DFT results

formula	space group	case	functional	remark	lowest zone-center optical phonon frequency (negative if imaginary) [cm^-1]
TaWSe3Te	#156	[0001], [1-100] shear strain component = +1.5%	r2SCAN+D3(BJ)	-	19.32
NbTiSi2	#38	-	HSE06	-	173.4
copper(I) dicyanamide (CuC2N3)	#63	biaxial ε∥ = +2%, (010) plane	LDA	doubtful: it relaxed to a cell whose proportions differ from the given one's by over 8%	15.48
CaIrNiSi2	I-4m2	-	HSE06	-	162.4
LiScNiSi	#216	biaxial ε∥ = +1.2%, (001) plane	PBEsol	-	209.2
Ga5NP4	Imm2	-	GFN1-xTB (tight binding)	-	72.65
CaPtN	#131	biaxial ε∥ = +4.5%, (110) plane	r2SCAN	-	47.65
EuMnSbF	Pmmn	-	r2SCAN	-	68.80
zirconium ditelluride (ZrTe2)	#166	P = 4.5 GPa	LDA	-	103.2
MoRh	P-6m2	-	HSE06	-	158.0
TaRh2Al	#123	-	vdW-DF3-opt1	-	130.3
Cs2SrZn2Se3S	#8	-	HSE06	-	41.67